Calculated properties

ZrTaNbSi$_6$ (zirconium tantalum niobium silicide) in P2; BLYP; N(E) within ~0.2 eV of E$_F$: 0.246 states/eV per atom
intermetallic YScRhNi in F$\bar{4}$3m; HSE06; N(E) within ~0.2 eV of E$_F$: 0.493 states/eV per atom; ⟨v$_F$⟩: 6.679 10⁵ m/s
intermetallic Ta$_2$Co$_3$Cu in R$\bar{3}$m, strained +6.75% in shear between [0001] and [1$\bar{1}$00]; optB86b-vdW; N(E) within ~0.2 eV of E$_F$: 1.086 states/eV per atom
NbCo3Si4 in R3; r²SCAN; N(E) within ~0.2 eV of E$_F$: 0.805 states/eV per atom
intermetallic RhCu$_3$ in Pmmm, constrained to the AuCu$_3$ lattice; HSE06 (remark: doubtful: the cells may be in different spin or electronic states, so their differences needn't come from the stated change); N(E) within ~0.2 eV of E$_F$: 0.351 states/eV per atom
intermetallic RuAuZnSn in F$\bar{4}$3m; r²SCAN; N(E) within ~0.2 eV of E$_F$: 0.704 states/eV per atom; ⟨v$_F$⟩: 4.811 10⁵ m/s
TaRh2 in P63/mmc; HISS+SOC; N(E) within ~0.2 eV of E$_F$: 0.541 states/eV per atom
intermetallic V$_4$Mo in R$\bar{3}$m, P = 8 GPa; r²SCAN; N(E) within ~0.2 eV of E$_F$: 1.306 states/eV per atom